MVS predicts that Tl substituting for Hg in MgHgZnSe3 [P3m1] (1 in 4) (remark: doubtful: the moment doesn't fit the electron count, so bands are partly filled on this k-mesh) has a computed largest energy gap near the Fermi level of 0.963 eV and a computed HOMO-LUMO gap of 0.000 eV. HSE06 gives the (100) surface of WUC₂ [Pnma] (film 11.2 angstroms in thickness) a work function of 3.9 eV. r²SCAN predicts that the (110) surface of Al₂Cu₄Zr₃ [C2/m] (film 7.6 angstroms in thickness) has a DOS near EF (about ±0.2 eV) of 0.953 states/eV per atom. r²SCAN gives the (100) surface of Zn₄Rh₂Y [P4₂/mnm] (film 11.0 angstroms in thickness) a specific surface energy of 1.6 J/m^2.